DFT results

Sr4TiSnO8 (C2/m) was studied in LDA+U (remark: doubtful: the cell and its end members may not have kept one structure), where its E_mix (ref. Sr2SnO4 and Sr2TiO4, both Cmce) equals 5.808 meV per atom.